| formula | space group | case | method | calculated direct gap Eg,dir [eV] | experiment |
|---|---|---|---|---|---|
| HfZrSe4 (hafnium zirconium selenide) | - | nanosheet, +1.6% biaxial strain in its plane | r2SCAN | 0.949 | - |
| ScAlO3 (scandium orthoaluminate) | R3c | - | optB86b-vdW | 4.872 | - |
| thortveitite-type Mg2As2O7 | C2/m | +1% uniaxial strain along [100] | PBE | 3.039 | - |
| Ba3WO6 (tribarium tungstate) | R-3 | +1.6% biaxial strain in the (0001) plane, other dimensions held | r2SCAN | 3.354 | - |
| Sb2Te3 (diantimony tritelluride) | - | nanosheet | PBE | 0.982 | - |
| Na4Br3Cl | Pm-3m | +2% biaxial strain in the (001) plane | LDA | 4.164 | - |
| InAlN2 (indium aluminum nitride) | P-6m2 | on the lattice of GaAlN2 | HSE06@PBE | 3.365 | Al0.5In0.5N (alloy, wurtzite, P63mc): optical gap 2.56 eV (film, sputtered on sapphire, degenerate n-type 10^20-10^21 cm-3, Burstein-Moss shifted) |
| rock-salt lead monotelluride | - | -2% biaxial strain in the (001) plane | PBE0 | 1.594 | unstrained PbTe (rocksalt, Fm-3m): smallest direct gap 0.32 eV (300 K, direct) |
| HfZrSn4S12 (hafnium zirconium tin sulfide) | - | nanosheet, +4% uniaxial strain along a shortest lattice vector, other dimensions held | PBE0@PBE | 2.840 | - |
| half-Heusler TiCoSb | F-43m | at 2 GPa | rev-vdW-DF2 | 1.762 | - |
| InGaO3 | R3c | - | GW (G0W0 from PBEsol) | 3.213 | InGaO3 (β-Ga2O3 type, C2/m): band gap 3.3 eV (approximate) |
| Al3PAs2 | I-4m2 | +3.6% uniaxial strain along [001] | GW (G0W0 from PBE) | 2.628 | - |